| Formula | System | Functional | Remark | Result |
|---|---|---|---|---|
| amorphous In-Zn oxide (In:Zn = 2:1) | defect-free | LAK on r2SCAN geometries | such values missed their lab check; a learned potential made the glass | mean size of the quadrupole coupling C_Q of ⁶⁷Zn, highest of 8 quenched samples 23.4 MHz; 1σ scatter of the mean quadrupole coupling constant magnitude C_Q of ⁶⁷Zn over 8 quenched samples 1.3 MHz |
| amorphous gallium zinc oxide with an atomic Ga:Zn ratio of 1:5 | no defects introduced | LAK on r2SCAN geometries | such values missed their lab check; a learned potential made the glass | mean size of the quadrupole coupling C_Q of ⁶⁷Zn, highest of 7 quenched samples 23.6 MHz; 1σ scatter of the mean quadrupole coupling constant magnitude C_Q of ⁶⁷Zn over 7 quenched samples 0.7 MHz; mean size of the quadrupole coupling C_Q of ⁷¹Ga, mean over 7 quenched samples 15.3 MHz; average magnitude of the ⁷¹Ga quadrupole coupling constant C_Q, minimum of 7 quenched samples 13.6 MHz; gallium-71 mean absolute C_Q (max of 7 quenched samples) 17.9 MHz; 1σ spread of the average magnitude of the ⁷¹Ga nuclear quadrupole coupling constant (C_Q) over 7 quenched structures 1.6 MHz |
| amorphous In-Ga-Zn oxide (In:Ga:Zn = 5:1:6) | 36 Zn atoms, defect-free, quenched sample 6 | r²SCAN | such values missed their lab check; a learned potential made the glass | site-averaged absolute value of C_Q for ⁶⁷Zn (all Zn sites) 21.1 MHz; average absolute nuclear quadrupole coupling constant (C_Q) of ⁶⁷Zn for the 31 sites with 4-fold oxygen coordination 21.7 MHz; average absolute nuclear quadrupole coupling constant (C_Q) of ⁶⁷Zn for the 5 sites with 5-fold oxygen coordination 17.4 MHz |